At the r²SCAN+rVV10 level, thiophene adsorbed on α-quartz SiO2(0001) with 9.7 geminal silanols per nm² (coverage 0.70 per nm², intact) shows a deformation energy of the surface of 0.02 eV, a deformation energy of the adsorbate of 0.00 eV, an interaction energy of the deformed adsorbate and surface of -0.40 eV and a nonlocal dispersion term of the adsorption energy of -0.23 eV.
According to r²SCAN+rVV10, O adatom on a bare TiN(100) slab (at an adsorbate coverage of 0.86 per square nanometre) (remark: a bond of the surface opens) has a deformation energy of the surface of 1.70 eV, an interaction energy of the deformed adsorbate and surface of -7.85 eV, a nonlocal dispersion term of the adsorption energy of -0.03 eV, a zero-point energy change on adsorption of 0.07 eV and a highest harmonic wavenumber of the adsorbate of 975 cm-1.